Simulation summary

clean TiN(100), inhibitor layer of diethyl disulfide (bound by Et2S2 → 2 C2H5S*), slab cell with a surface area of 1.78 nm²
functional: rev-vdW-DF2//r2SCAN+rVV10
remark: r2SCAN+rVV10 missed its lab check on layers' densities and losses
reaction energy per added molecule from 0 to 0.6 per nm²: -2.53 eV
reaction energy per added molecule from 0.6 to 1.1 per nm²: -2.47 eV
reaction energy per added molecule from 1.1 to 1.7 per nm²: -2.54 eV
reaction energy per added molecule from 1.7 to 2.2 per nm²: -2.38 eV

Σ11 (113)[1-10] symmetric tilt grain boundary in diamond-cubic C
functional: DFT (r2SCAN)
distance from the center of the largest interstitial hole to the nearest nucleus: 2.03 Å

the gas-phase dissociative ionization e⁻ + FeCpEt(CO) → FeCp(CO)⁺ + C2H5 + 2 e⁻
functional: PBE0-D3(BJ)//ωB97X-D3(BJ)
remark: not checked against measurements; a ground state's spin is unsure
thermochemical threshold at 0 K: 8.51 eV

IrF3 adsorbed on Si-terminated IrSi(011) (axes b < a < c)
functional: r2SCAN+rVV10//rev-vdW-DF2
remark: the same calculation in rev-vdW-DF2 missed its lab check on binding energies; some starts fell apart, so it may be short-lived
ΔG of adsorption at 200 °C and a pressure of 10 Pa, harmonic adsorbate model: -4.04 eV
ΔG of adsorption at 300 °C and a pressure of 10 Pa, harmonic adsorbate model: -3.75 eV
ΔG of adsorption at 400 °C and a pressure of 10 Pa, harmonic adsorbate model: -3.46 eV

Li single atom on pristine 1T-phase ZrS2 monolayer, free-standing
functional: r2SCAN+rVV10
remark: this method missed its lab check; may not be converged
energy at the penetration transition state, referenced to the free atom: 0.63 eV
energy relative to bulk Li at the transition state for passing through: 2.25 eV

half-Heusler NiZnSb
functional: RPBE + Boltzmann transport with electron-phonon scattering
remark: the same calculation in r2SCAN missed its lab check
phonon-limited electrical resistivity at 295 K: 10.2 uOhm cm
λ_mfp at 295 K, from ρλ/ρ_e-ph: 10.2 nm

gaseous IrCl3
functional: PBE0-D3(BJ)
Ir-Cl bond length (central atom to ligand): 2.174 Å
intrinsic atomic orbital partial charge on the central iridium: 0.77 e
QTAIM atomic charge q(Ir) at the central atom: 0.97 e

adsorbed Hf(NH3)Br3 on Hf/N-terminated HfN(100)
functional: optB88-vdW//rev-vdW-DF2
remark: the same calculation in rev-vdW-DF2 missed its lab check; the program warned about an electronic state
formation energy ΔE_f with respect to solid hafnium and gaseous HBr, NH3 and H2: -8.33 eV

clean (0001) surface of β-Si3N4, Cl atom (bonded to Si of the surface; one of 3 alike) of reacted AlCl3 (split into Al (on N) and 3 × Cl (on Si)), adsorbate coverage of 0.67 per nm²
functional: HSE06 ΔSCF on r2SCAN+rVV10 geometries
remark: its lab check passed, but had no case like this; the surface is metastable, as it has a lower form; other products may be lower
chlorine 2p3/2 ionisation energy referred to the adsorbate-free surface's vacuum level after calibration against a single measured line: 205.07 eV

interstitial oxygen beneath the stepped Ru(10-15) surface, 1.0 × 10¹⁴ O atoms/cm², most stable position down to a depth of 2.15 Å
functional: RPBE on rescaled rev-vdW-DF2 geometries
remark: the same calculation in rev-vdW-DF2 missed its lab check on pure metals
E_abs (O reference: H2O(g) − H2(g), exothermic if < 0): 2.49 eV
energy relative to adsorbed O: 3.04 eV

unpassivated, adsorbate-free Si(001) surface, 2×1, reaction GeH2(g) → GeH2* (addition to dangling bonds; the Ge atom bridges the two sites) at neighbouring atoms of two dimers in one row (bare Ge and bare Ge), lateral cell area of 2.36 nm²
functional: HSE06-D3(BJ)//r2SCAN+rVV10
remark: not checked against measurements; a state with two lone dangling bonds may have a lower, spin-polarized form
overall reaction energy, from the separated reactants to the product: -2.65 eV

monoclinic HfO2, point defect Co(i), charge 0, spin 1/2, about C1 symmetry, nucleus: Hf with 7 O at 2.10 to 2.26 Å and 1 Co at 2.75 Å, 2.75 Å from the atom with the most spin
functional: hybrid DFT (HSE06)
remark: hardly checked against measurements for such a metal; the orbital term is left out, and may be large; the isotropic part lacks core polarization
¹⁷⁷Hf Fermi contact hyperfine interaction: -4.92 MHz
dipolar ¹⁷⁷Hf hyperfine coupling constant T (A∥ = a_iso + 2T): -4.55 MHz

the reaction BCl2* → BCl* + Cl* on Rh(111)
functional: harmonic transition-state theory on optB88-vdW//rev-vdW-DF2
remark: the same calculation in rev-vdW-DF2 missed its lab check on barriers
log10 of the forward rate coefficient in s⁻¹ at 200 °C: 11.3
log10 of the forward rate coefficient in s⁻¹ at 300 °C: 11.6
log10 of the forward rate coefficient in s⁻¹ at 400 °C: 11.8
log10 k_b (s⁻¹ per site, unit coverages) at 300 °C: 4.2

RhAl (Pm-3m, no. 221), unsupported (100) film with a thickness of 0.74 nm, made, conduction along [010] at 300 K, 5 layers of atoms, each face ending in aluminum
functional: DFT (r2SCAN)
remark: not checked against measurements; magnetic here, unlike the bulk, perhaps spuriously; functionals differ widely on its moments
ballistic conductance per unit width at E − E_F = -0.2 eV: 6.40 G₀/nm
ballistic conductance per unit width at E − E_F = -0.1 eV: 6.76 G₀/nm
ballistic conductance per unit width at E − E_F = +0.1 eV: 7.01 G₀/nm
ballistic conductance per unit width at E − E_F = +0.2 eV: 7.45 G₀/nm

alpha-quartz SiO2 (P3221), interstitial O next to interstitial O, in its lowest form at each charge
functional: hybrid DFT (HSE06)
remark: not checked against measurements
formation energy change ΔE_form at the VBM for defect charge -2 and a -1.5% hydrostatic change in cell volume: 115 meV
formation energy change ΔE_form at the VBM for defect charge -2 and a +1.5% hydrostatic change in cell volume: -115 meV
formation enthalpy change of the defect in charge state -2 with -2% equibiaxial strain in the (001) plane, Fermi energy at the valence-band edge: 320 meV
formation enthalpy change of the defect in charge state -2 with +2% equibiaxial strain in the (001) plane, Fermi energy at the valence-band edge: -334 meV
ΔE_form (-1% strain, uniaxial stress ∥ [100], q = -2, E_F at VBM, most stable orientation): 47 meV
ΔE_form (+1% strain, uniaxial stress ∥ [100], q = -2, E_F at VBM, most stable orientation): -132 meV

adsorbate-free Cu (111) facet, N atom (bonded to 2 C) of intact adsorbed 1,2,4-triazole, adsorbate coverage of 1.14 per nm²
functional: PBEsol ΔSCF on r2SCAN+rVV10 geometries
remark: not checked against measurements; a charge-transfer final state, so the main line may lie higher
core-level N 1s binding-energy shift (relative to N bonded to 2 C in gaseous triazole, after adding the adsorbate-free surface's work function): -0.90 eV